DFT results

LaFe3O6 in P3m1 was studied in GGA-PBEsol (remark: not the ground state), where its magnetic moment equals 1.5 μB/atom.